{"compound": "Be2 Ga1 N4 P1", "space_group": "I-4", "method": "HSE", "computed min. direct gap [eV]": 5.23, "bandgap calculated with spin–orbit coupling (SOC) [eV]": 5.18, "mass density [g/cm³]": 4.25, "energy relative to the most stable decomposition products [meV atom⁻¹]": 25}
{"compound": "Al1 Ba1 Ga26 Nb1 O5 Ti8(001)", "space_group": "I4mm", "method": "RPBE", "hydrogen adsorption energy calculated with the RPBE functional [eV]": 0.16, "OH adsorption energy (RPBE) [eV]": -0.04}
{"compound": "CeY3N4", "space_group": "Pm-3m", "method": "r²SCAN", "remark": "the magnetic order is undecided", "net magnetic moment μ [μ_B/atom]": 0.00}
{"compound": "Ca4Sc7HfZr4AsS23", "space_group": "P1", "method": "DD-r2SCANH with spin-orbit coupling", "computed band gap [eV]": 2.07}
{"compound": "Hf3 O8 Pb2", "space_group": "C2/m", "method": "r²SCAN", "modulus of rigidity (G) [GPa]": 35, "modulus of elasticity [GPa]": 90}
{"compound": "β-CuAlO2", "method": "HSE", "E_form [eV atom⁻¹]": -2.04}
{"compound": "Ca1 O3 Rh1", "space_group": "P2_1/m", "method": "r²SCAN", "modulus of rigidity (G) [GPa]": 76, "modulus of elasticity [GPa]": 197}
{"compound": "Nd2 O12 Pa3 Sm1", "space_group": "Fddd", "method": "HSE", "remark": "4f levels left out", "computed band gap [eV]": 4.41}
{"compound": "Ag1 Lu1 S2(010)", "space_group": "Pnma", "method": "r²SCAN", "surface energy [J m-2]": 0.65}
{"compound": "Al2 Cu2 Hg1 Te5", "space_group": "C222_1", "system": "interstitial H atom", "method": "r2SCAN+rVV10, against HSE06's band edges", "donor energy level below the bottom of the conduction band [eV]": 1.11, "E_A − E_V [eV]": 0.50, "ionization energy of the deepest defect level, measured from the nearer band edge [eV]": 0.50, "formation energy of H_i⁺ at the VBM [eV]": 1.28}
{"compound": "K1 N2 O2 Zr3", "space_group": "P6_3mc", "method": "r²SCAN", "mass density [g/cm³]": 5.90, "cohesive energy of the solid [eV atom⁻¹]": 6.45, "Fermi-level density of states [per eV per atom]": 0.469}
{"compound": "Bi2Ir2O7", "space_group": "Fd-3m", "method": "r²SCAN", "bulk modulus K [GPa]": 205}
{"compound": "Ni1 Pd2 Si3", "space_group": "Pnma", "method": "r²SCAN", "modulus of rigidity (G) [GPa]": 71, "modulus of elasticity [GPa]": 188}
{"compound": "Ca3 Ge1 S4", "space_group": "Pmn2_1", "method": "HSE", "E_form [eV atom⁻¹]": -1.80}
{"compound": "Ba1 O6 Ta2", "space_group": "P4/mmm", "method": "HSE", "computed band gap [eV]": 3.66, "measured": "Ba1 O6 Ta2 (orthorhombic): band gap = 4.1 eV"}
{"compound": "Ge", "space_group": "P2/m", "method": "r2SCAN+rVV10", "E_form [eV atom⁻¹]": 0.04}
{"compound": "Cu4 Li1 Sb1", "space_group": "F-43m", "method": "r²SCAN", "volume per atom [A^3/atom]": 13.9}
{"compound": "F1 Li1 Mg1 O1", "space_group": "P-6m2", "method": "r²SCAN", "mass density [g/cm³]": 2.65, "energy relative to the most stable decomposition products [meV atom⁻¹]": 106, "cohesive energy of the solid [eV atom⁻¹]": 4.72}
{"compound": "Br1 H2 I1", "space_group": "Pmn2_1", "method": "HSE", "computed band gap [eV]": 4.83}
{"compound": "Fe1 Ni2 O6 Sb1", "space_group": "R3", "system": "ion: Cu, by: interstitial, directions: 1", "method": "a learned potential (on structures that it relaxed and DFT didn't)", "copper interstitial migration energy along the most favorable pathway (machine-learning potential) [eV]": 1.40}
{"compound": "K2 O3 Sn2", "space_group": "P4_2/nnm", "method": "HSE", "computed band gap [eV]": 1.91}
{"compound": "Ce1 Os2(211)", "space_group": "Fd-3m", "method": "r²SCAN", "surface energy [J m-2]": 2.19}
{"compound": "Ag2 Cd1 S2 Se2 Sn1(010)", "space_group": "Pm", "method": "r2SCAN+rVV10", "surface energy [J m-2]": 0.44}
{"compound": "Ag1 F7 Ti1", "space_group": "P2/c", "method": "r2SCAN+rVV10", "volume per atom [A^3/atom]": 14.7}
{"compound": "Cu16 P24 Pt1 Te8 Ti20(0001)", "space_group": "P-3m1", "system": "slab: large", "method": "r²SCAN", "E_ads of H2O (r2SCAN) [eV]": -0.40, "E_ads of NH3 (r2SCAN) [eV]": -0.85, "E_ads(H2O) − E_ads(NH3) (r2SCAN) [eV]": 0.45}
{"compound": "Mg8TiHg7", "space_group": "I4/mmm", "method": "r²SCAN", "maximum local magnetic moment [μB]": 1.37, "spontaneous magnetization [T]": 0.00, "absolute value of the spin polarization at E_F [%]": 0.00, "energy by which FM order is favored over the best competing order [meV per magnetic atom]": -28}
{"compound": "B12 O25 Zn8", "space_group": "P-43m", "method": "HSE", "computed band gap [eV]": 5.02}
{"compound": "Ir2 Se1 Sn1 Te2", "space_group": "P2_1", "method": "r2SCAN+rVV10", "net magnetic moment μ [μ_B/atom]": 0.00}
{"compound": "YHO", "space_group": "Pnma", "method": "r2SCAN+U ΔSCF, scaled to measurement", "predicted lowest Ce³⁺ 4f → 5d excitation energy [eV]": 2.48}
{"compound": "ordered AlGe0.75Si0.25SbO6", "space_group": "Pmm2", "method": "r2SCAN+rVV10, averaged at 300 K", "direction-averaged hole mass [m_0]": 1.50}
{"compound": "Co2NiSn3", "space_group": "Cmmm", "method": "r²SCAN", "volume per atom [A^3/atom]": 17.0}
{"compound": "K2 Na1 O5 Ru1", "space_group": "P3_1", "method": "r²SCAN", "bulk modulus K [GPa]": 43}